crystal; system; theory; remark; result
cubic diamond (C); As(C), [defect] = 1×10²⁰ cm⁻³, q = +1, ignoring scattering from mobile carriers; HSE06 (partly with r²SCAN force constants) + T-matrix and Boltzmann transport; "the same calculation in r2SCAN missed its lab check on dopants that give free carriers; from a small supercell, whose images affect the defect strongly"; "κ_L (300 K, defect mass perturbation only) 655 W/m-K; lattice thermal conductivity at 300 K with defect scattering from force-constant changes only 1460 W/m-K"
alpha-Al2O3; Cl(O), defects of charge +1 at 1×10²⁰ cm⁻³, no scattering by free electrons or holes, mean over crystal directions; HSE06 (partly with r²SCAN force constants) + T-matrix and Boltzmann transport; "the same calculation in r2SCAN missed its lab check on dopants that give free carriers; the defect's scattering is probably a little low"; lattice thermal conductivity at 300 K with defect scattering from force-constant changes only 33.2 W/m-K